Calculated properties

Within r²SCAN with semicore states, a Ga atom (bonded to 4 O at 1.83 to 1.93 Å) (the lower in coupling of 2 such) in InGaZnO4 (amorphous) (defect-free quenched configuration #3) (remark: such values missed their lab check; a learned potential made the glass) is found to have a quadrupole coupling C_Q of ⁷¹Ga of 11.9 MHz.